{"compound": "PON", "space_group": "I212121", "system": "temperature: 300, mass of: O, mass: 64.0", "method": "Boltzmann equation in the hybrid HSE06, with O's mass set to 64", "relative coherence contribution to the lattice thermal conductivity at 300 K (BTE, HSE06, mass of one element modified) [%]": 0.42, "4ph share of the total scattering rate of heat-carrying phonons at 300 K (HSE06 phonon BTE, mass substitution on one element) [%]": 9.6, "50% heat accumulation mean free path Λ50 at 300 K from the Boltzmann transport equation (HSE06, mass substitution on one element) [nm]": 33.1, "a-axis phonon thermal conductivity κph at T = 300 K from HSE06 Boltzmann transport with one element's mass artificially changed [W m-1 K-1]": 24.60, "BTE-calculated LTC along the b axis at 300 K using the HSE06 hybrid functional with one element assigned a different mass [W m-1 K-1]": 33.09, "lattice thermal conductivity along the c axis at 300 K (BTE, HSE06) with the atomic mass of one element altered [W m-1 K-1]": 23.61}
{"compound": "Ca2InSbN4", "space_group": "#31", "system": "temperature: 300, grain: 20, mass of: Ca, mass: 24.3", "method": "Boltzmann equation in the hybrid HSE06, with Ca's mass set to 24.3", "relative coherence contribution to the lattice thermal conductivity at 300 K (BTE, HSE06, mass of one element modified) [%]": 0.91, "4ph share of the total scattering rate of heat-carrying phonons at 300 K (HSE06 phonon BTE, mass substitution on one element) [%]": 4.2, "50% heat accumulation mean free path Λ50 at 300 K from the Boltzmann transport equation (HSE06, mass substitution on one element) [nm]": 92.5, "a-axis phonon thermal conductivity κph at T = 300 K from HSE06 Boltzmann transport with one element's mass artificially changed [W m-1 K-1]": 26.02, "BTE-calculated LTC along the b axis at 300 K using the HSE06 hybrid functional with one element assigned a different mass [W m-1 K-1]": 12.15, "lattice thermal conductivity along the c axis at 300 K (BTE, HSE06) with the atomic mass of one element altered [W m-1 K-1]": 20.35}
{"compound": "cubic pyrochlore Y2Ge2O7", "system": "temperature: 300, grain: 20, mass of: Y, mass: 276.0", "method": "Boltzmann equation in the hybrid HSE06, with Y's mass set to 276", "relative coherence contribution to the lattice thermal conductivity at 300 K (BTE, HSE06, mass of one element modified) [%]": 10.76, "4ph share of the total scattering rate of heat-carrying phonons at 300 K (HSE06 phonon BTE, mass substitution on one element) [%]": 11.5, "50% heat accumulation mean free path Λ50 at 300 K from the Boltzmann transport equation (HSE06, mass substitution on one element) [nm]": 32.8, "a-axis phonon thermal conductivity κph at T = 300 K from HSE06 Boltzmann transport with one element's mass artificially changed [W m-1 K-1]": 5.17, "BTE-calculated LTC along the b axis at 300 K using the HSE06 hybrid functional with one element assigned a different mass [W m-1 K-1]": 5.17, "lattice thermal conductivity along the c axis at 300 K (BTE, HSE06) with the atomic mass of one element altered [W m-1 K-1]": 5.17}
{"compound": "Ag3SnP7", "space_group": "#11", "system": "temperature: 300, mass of: Ag, mass: 197.0", "method": "Boltzmann equation in the hybrid HSE06, with Ag's mass set to 197", "relative coherence contribution to the lattice thermal conductivity at 300 K (BTE, HSE06, mass of one element modified) [%]": 3.60, "4ph share of the total scattering rate of heat-carrying phonons at 300 K (HSE06 phonon BTE, mass substitution on one element) [%]": 9.2, "50% heat accumulation mean free path Λ50 at 300 K from the Boltzmann transport equation (HSE06, mass substitution on one element) [nm]": 71.9, "a-axis phonon thermal conductivity κph at T = 300 K from HSE06 Boltzmann transport with one element's mass artificially changed [W m-1 K-1]": 2.23, "BTE-calculated LTC along the b axis at 300 K using the HSE06 hybrid functional with one element assigned a different mass [W m-1 K-1]": 2.04, "lattice thermal conductivity along the c axis at 300 K (BTE, HSE06) with the atomic mass of one element altered [W m-1 K-1]": 2.08}
{"compound": "RaZnOS", "space_group": "#63", "system": "temperature: 300, mass of: Ra, mass: 137.3", "method": "Boltzmann equation in the hybrid HSE06, with Ra's mass set to 137.3", "relative coherence contribution to the lattice thermal conductivity at 300 K (BTE, HSE06, mass of one element modified) [%]": 5.11, "4ph share of the total scattering rate of heat-carrying phonons at 300 K (HSE06 phonon BTE, mass substitution on one element) [%]": 10.2, "50% heat accumulation mean free path Λ50 at 300 K from the Boltzmann transport equation (HSE06, mass substitution on one element) [nm]": 23.8, "a-axis phonon thermal conductivity κph at T = 300 K from HSE06 Boltzmann transport with one element's mass artificially changed [W m-1 K-1]": 2.98, "BTE-calculated LTC along the b axis at 300 K using the HSE06 hybrid functional with one element assigned a different mass [W m-1 K-1]": 2.21, "lattice thermal conductivity along the c axis at 300 K (BTE, HSE06) with the atomic mass of one element altered [W m-1 K-1]": 3.94}
{"compound": "monoclinic wolframite ScNbO4", "system": "temperature: 300, mass of: Sc, mass: 175.0", "method": "Boltzmann equation in the hybrid HSE06, with Sc's mass set to 175", "relative coherence contribution to the lattice thermal conductivity at 300 K (BTE, HSE06, mass of one element modified) [%]": 4.97, "4ph share of the total scattering rate of heat-carrying phonons at 300 K (HSE06 phonon BTE, mass substitution on one element) [%]": 4.5, "50% heat accumulation mean free path Λ50 at 300 K from the Boltzmann transport equation (HSE06, mass substitution on one element) [nm]": 32.5, "a-axis phonon thermal conductivity κph at T = 300 K from HSE06 Boltzmann transport with one element's mass artificially changed [W m-1 K-1]": 7.72, "BTE-calculated LTC along the b axis at 300 K using the HSE06 hybrid functional with one element assigned a different mass [W m-1 K-1]": 4.64, "lattice thermal conductivity along the c axis at 300 K (BTE, HSE06) with the atomic mass of one element altered [W m-1 K-1]": 9.48}
{"compound": "ordered Mg0.2Zn0.8Te", "space_group": "#82", "system": "temperature: 300, mass of: Mg, mass: 65.4", "method": "Boltzmann equation in the hybrid HSE06, with Mg's mass set to 65.4", "relative coherence contribution to the lattice thermal conductivity at 300 K (BTE, HSE06, mass of one element modified) [%]": 1.10, "4ph share of the total scattering rate of heat-carrying phonons at 300 K (HSE06 phonon BTE, mass substitution on one element) [%]": 16.6, "50% heat accumulation mean free path Λ50 at 300 K from the Boltzmann transport equation (HSE06, mass substitution on one element) [nm]": 356.3, "a-axis phonon thermal conductivity κph at T = 300 K from HSE06 Boltzmann transport with one element's mass artificially changed [W m-1 K-1]": 12.86, "BTE-calculated LTC along the b axis at 300 K using the HSE06 hybrid functional with one element assigned a different mass [W m-1 K-1]": 12.86, "lattice thermal conductivity along the c axis at 300 K (BTE, HSE06) with the atomic mass of one element altered [W m-1 K-1]": 12.44}
{"compound": "ordered Mg0.75Zn0.25Te", "space_group": "#121", "system": "temperature: 300, grain: 20, mass of: Zn, mass: 24.3", "method": "Boltzmann equation in the hybrid HSE06, with Zn's mass set to 24.3", "relative coherence contribution to the lattice thermal conductivity at 300 K (BTE, HSE06, mass of one element modified) [%]": 0.84, "4ph share of the total scattering rate of heat-carrying phonons at 300 K (HSE06 phonon BTE, mass substitution on one element) [%]": 18.0, "50% heat accumulation mean free path Λ50 at 300 K from the Boltzmann transport equation (HSE06, mass substitution on one element) [nm]": 226.0, "a-axis phonon thermal conductivity κph at T = 300 K from HSE06 Boltzmann transport with one element's mass artificially changed [W m-1 K-1]": 14.46, "BTE-calculated LTC along the b axis at 300 K using the HSE06 hybrid functional with one element assigned a different mass [W m-1 K-1]": 14.46, "lattice thermal conductivity along the c axis at 300 K (BTE, HSE06) with the atomic mass of one element altered [W m-1 K-1]": 13.84}
{"compound": "Al4SnO8", "space_group": "#12", "system": "temperature: 300, mass of: Al, mass: 114.8", "method": "Boltzmann equation in the hybrid HSE06, with Al's mass set to 114.8", "relative coherence contribution to the lattice thermal conductivity at 300 K (BTE, HSE06, mass of one element modified) [%]": 1.78, "4ph share of the total scattering rate of heat-carrying phonons at 300 K (HSE06 phonon BTE, mass substitution on one element) [%]": 4.1, "50% heat accumulation mean free path Λ50 at 300 K from the Boltzmann transport equation (HSE06, mass substitution on one element) [nm]": 61.7, "a-axis phonon thermal conductivity κph at T = 300 K from HSE06 Boltzmann transport with one element's mass artificially changed [W m-1 K-1]": 11.05, "BTE-calculated LTC along the b axis at 300 K using the HSE06 hybrid functional with one element assigned a different mass [W m-1 K-1]": 23.97, "lattice thermal conductivity along the c axis at 300 K (BTE, HSE06) with the atomic mass of one element altered [W m-1 K-1]": 14.65}
{"compound": "CaSn(BO3)2", "space_group": "R-3", "system": "temperature: 300, mass of: Sn, mass: 91.2", "method": "Boltzmann equation in the hybrid HSE06, with Sn's mass set to 91.2", "relative coherence contribution to the lattice thermal conductivity at 300 K (BTE, HSE06, mass of one element modified) [%]": 2.29, "4ph share of the total scattering rate of heat-carrying phonons at 300 K (HSE06 phonon BTE, mass substitution on one element) [%]": 4.3, "50% heat accumulation mean free path Λ50 at 300 K from the Boltzmann transport equation (HSE06, mass substitution on one element) [nm]": 42.5, "a-axis phonon thermal conductivity κph at T = 300 K from HSE06 Boltzmann transport with one element's mass artificially changed [W m-1 K-1]": 13.19, "BTE-calculated LTC along the b axis at 300 K using the HSE06 hybrid functional with one element assigned a different mass [W m-1 K-1]": 13.19, "lattice thermal conductivity along the c axis at 300 K (BTE, HSE06) with the atomic mass of one element altered [W m-1 K-1]": 7.56}
{"compound": "CuMg2InS4", "space_group": "#121", "system": "temperature: 300, mass of: Mg, mass: 65.4", "method": "Boltzmann equation in the hybrid HSE06, with Mg's mass set to 65.4", "relative coherence contribution to the lattice thermal conductivity at 300 K (BTE, HSE06, mass of one element modified) [%]": 2.14, "4ph share of the total scattering rate of heat-carrying phonons at 300 K (HSE06 phonon BTE, mass substitution on one element) [%]": 17.7, "50% heat accumulation mean free path Λ50 at 300 K from the Boltzmann transport equation (HSE06, mass substitution on one element) [nm]": 144.6, "a-axis phonon thermal conductivity κph at T = 300 K from HSE06 Boltzmann transport with one element's mass artificially changed [W m-1 K-1]": 8.82, "BTE-calculated LTC along the b axis at 300 K using the HSE06 hybrid functional with one element assigned a different mass [W m-1 K-1]": 8.82, "lattice thermal conductivity along the c axis at 300 K (BTE, HSE06) with the atomic mass of one element altered [W m-1 K-1]": 8.53}
{"compound": "NaGe2N3", "space_group": "#36", "system": "temperature: 300, mass of: Na, mass: 6.9", "method": "Boltzmann equation in the hybrid HSE06, with Na's mass set to 6.9", "relative coherence contribution to the lattice thermal conductivity at 300 K (BTE, HSE06, mass of one element modified) [%]": 0.52, "4ph share of the total scattering rate of heat-carrying phonons at 300 K (HSE06 phonon BTE, mass substitution on one element) [%]": 4.1, "50% heat accumulation mean free path Λ50 at 300 K from the Boltzmann transport equation (HSE06, mass substitution on one element) [nm]": 186.7, "a-axis phonon thermal conductivity κph at T = 300 K from HSE06 Boltzmann transport with one element's mass artificially changed [W m-1 K-1]": 35.40, "BTE-calculated LTC along the b axis at 300 K using the HSE06 hybrid functional with one element assigned a different mass [W m-1 K-1]": 43.81, "lattice thermal conductivity along the c axis at 300 K (BTE, HSE06) with the atomic mass of one element altered [W m-1 K-1]": 44.41}